Simulation summary

Ta5Ge3 (I4/mcm); r²SCAN; energy of formation: -0.40 eV/atom
NaSrP (P4/nmm); r²SCAN; density: 3.06 g/cm³; energy above competing phases: 26 meV/atom; cohesive energy: 3.05 eV/atom